Calculated properties

compound & symmetry & theory & calculated excess of the least direct gap over the band gap by DD-RSH-CAM [eV] \\
\hline
CaLu2O4 & Pnma & DD-RSH-CAM with spin-orbit coupling & 0.00 \\
Ga2Se2Te & I41md, no. 109 & DD-RSH-CAM with spin-orbit coupling & 0.04 \\